Computed values

Formula	Symmetry	Method	Energy of mixing from TiAl and TiAg in the P4/mmm structure [meV/atom]
Ag1 Al3 Ti4	I4/mmm	RPA@r2SCAN	-13.59
Ag1 Al1 Ti2	P4/mmm	RPA@r2SCAN	2.579